Calculations on the magnesium zinc oxide MgZnO₂ [#156] (gap: HSE06, wavelength: 589, thickness: 500) with r2SCAN with independent particles and HSE06's gap yield a difference in optical absorption threshold between polarizations of 0.25 eV, an absorption coefficient at 589 nm of 0.00 per μm, a photovoltaic efficiency limit for an absorber thickness of 500 nm of 1.1 %, an IPA optical dielectric constant of 3.14 and an Abbe's number of 25.3.
With r2SCAN, we obtain for Sc₅BSe₄ [#87] an elongation of the Wulff shape of 1, a flatness of the Wulff construction of 1.107, a Wulff area fraction of the main facet family of 38 %, a mean specific surface energy of the Wulff polyhedron of 0.68 J m⁻², a formation energy of a 5-nanometer particle of -1.512 eV per atom and an equilibrium morphology sphericity of 0.85.
With HSE06, we obtain for the rubidium mercury telluride Rb₂Hg₃Te₄ [#60] a theoretical Eg of 1.87 eV.
With r2SCAN, we obtain for the (116) surface of Pt4Cu3Si [I4/mmm] a surface formation energy of 1.67 J m⁻².